DFT results

Formula & Case & Theory & Remark & Change in N 1s binding energy from its value for N bonded to 2 C and one Hf in tetrakis(ethylmethylamido)hafnium(IV) vapour [eV] \\
\hline
α-cristobalite SiO$_2$(101) surface with 4.9 single silanol groups per nm² & N atom (in C6H16HfN2; bonded to 2 C and Hf; one of 2 alike) of the adsorbed product of the step O-Hf(NEtMe)3* + H → O-Hf(NEtMe)2* + HNEtMe (earlier: Hf(NEtMe)4 binds at O-H and loses NEtMe as HNEtMe), coverage = 0.61/nm2 & HSE06 ΔSCF on r2SCAN+rVV10 geometries & not checked against measurements; the product may have lower forms & 0.04 \\